Q: What does PBEsol give for CsNa5H4F2 (Cmmm) (remark: doubtful: the cell and its end members may not have kept one structure)?
A: The energy of mixing from Cs3H2F and Na3H2F in the I4/mmm structure is 110.8 meV/atom.

Task: estimate the PET-OMat-S (machine-learned potential) result for Zr5HfN6 (P4/mmm).
Answer: lowest optical phonon at the zone centre (negative if imaginary) 79.16 cm⁻¹

Q: What does LDA give for Zr2HfS3Se3 (P3m1)?
A: The volume is 22.1 Å³ per atom.

Q: What does HSE06 give for PdPtHf4 (P4/mmm)?
A: The density of states within about 0.2 eV of the Fermi level is 0.443 states/eV per atom.